Computed values

Within HSE06 hybrid DFT, a Se–Te defect pair ($\mathrm{Se_{Si}}$–$\mathrm{Te_{Si}}$) in Si (charge +1, spin 1/2, about C3v symmetry, nucleus: Si with 3 Si at 2.33 to 2.35 Å and 1 Te at 2.57 Å, 4.83 Å from the atom with the most spin, mean of 3 alike) (remark: probably depends on the cell's size; sensitive to the k-mesh; the isotropic part lacks core polarization) is found to have a weakest principal silicon-29 hyperfine coupling of -1.00 MHz, a ²⁹Si A-tensor principal component of second-largest magnitude of -1.01 MHz and a largest-magnitude principal value of the ²⁹Si hyperfine tensor of -4.78 MHz.